Simulation summary

rev-vdW-DF2 predicts that the As adatom defect in free-standing monolayer MoS₂ (2H phase) has a stable charge state at midgap Fermi level of 0.00 e. HSE06 predicts that an isolated Ni adatom on a freestanding 2H-phase WS₂ monolayer biaxially stretched by 4% has a stable charge state at midgap Fermi level of 0.00 e, a highest accessible stable charge state q of 1 e and a smallest stable q (signed) of 0.00 e.